Relaxed structures from a DFT study of a free-standing (010) film of 5 cation layers cut from antipolar orthorhombic (Pbca) ZrO2; indexed on a 10.1 × 5.3 × 5.1 Å cell, bare

They can include metastable forms, forms that only their symmetry keeps from distorting, and reference structures, such as a clean host or a free molecule. Many lattices were held, and may come from another functional. Learned potentials proposed many of the starting structures, and made any amorphous part.

A film (40 O and 20 Zr atoms), relaxed in r2SCAN+rVV10:
60
Lattice="5.0853 0 0 0 10.0684 0 0 0 26.7" pbc="T T F"
O 2.601 4.984 7.005
O 2.601 10.018 7.005
O 0.186 2.504 7.136
O 0.186 7.539 7.136
Zr 3.89 3.786 7.932
Zr 3.89 8.82 7.932
Zr 1.391 1.207 8.075
Zr 1.391 6.241 8.075
O 2.895 2.332 8.826
O 2.895 7.366 8.826
O 0.073 4.937 9.014
O 0.073 9.971 9.014
O 2.623 4.936 9.624
O 2.623 9.971 9.624
O 0.406 2.315 9.853
O 0.406 7.349 9.853
Zr 3.893 1.201 10.557
Zr 3.893 6.235 10.557
Zr 1.36 3.814 10.802
Zr 1.36 8.849 10.802
O 3.017 2.759 11.489
O 3.017 7.793 11.489
O 0.085 0.119 11.776
O 0.085 5.154 11.776
O 2.63 0.129 12.245
O 2.63 5.163 12.245
O 0.486 2.76 12.545
O 0.486 7.794 12.545
Zr 3.898 3.836 13.214
Zr 3.898 8.87 13.214
Zr 1.355 1.196 13.486
Zr 1.355 6.231 13.486
O 3.029 2.272 14.155
O 3.029 7.307 14.155
O 0.087 4.904 14.456
O 0.087 9.939 14.456
O 2.627 4.913 14.923
O 2.627 9.947 14.923
O 0.474 2.274 15.211
O 0.474 7.308 15.211
Zr 3.903 1.217 15.898
Zr 3.903 6.251 15.898
Zr 1.352 3.831 16.144
Zr 1.352 8.865 16.144
O 2.952 2.718 16.847
O 2.952 7.752 16.847
O 0.083 0.097 17.076
O 0.083 5.131 17.075
O 2.619 0.096 17.687
O 2.618 5.13 17.687
O 0.356 2.702 17.875
O 0.356 7.736 17.875
Zr 3.937 3.826 18.625
Zr 3.937 8.86 18.625
Zr 1.351 1.247 18.768
Zr 1.351 6.281 18.768
O 2.733 2.528 19.566
O 2.733 7.562 19.566
O 0.062 0.049 19.695
O 0.062 5.084 19.695
